an extra In atom in amorphous Ta3N5, charge +3, mean over cells' lowest sites
functional: r2SCAN
remark: this method missed its lab check; a learned potential made the glass
d_min(In–X), X = any neighbouring atom: 2.16 Å

W (tungsten) (Im-3m), W-site In at an edge dislocation with b ∥ ⟨100⟩, b = ⟨100⟩, line direction ⟨011⟩, slip plane (011), defect spacing of 8.9 Å along the line
functional: PBEsol
dNN(In) in the bulk: 2.80 Å
Löwdin partial charge of In in bulk material: -0.76 e

AlAs (aluminum arsenide) (F-43m), indium on the aluminum sublattice at the As-core 30° Shockley partial dislocation, Burgers vector 1/6⟨112⟩, line along ⟨110⟩, glide plane (111), core structure: glide set, with its core atoms paired along the line, one defect per 16.1 Å of line
functional: r2SCAN
nearest-neighbour distance of In in the bulk, charge state 0: 2.60 Å
net charge on the indium atom from Löwdin population analysis, for the bulk defect with total charge 0: 0.29 e
V_rel in bulk (charge state 0): 9.7 Å3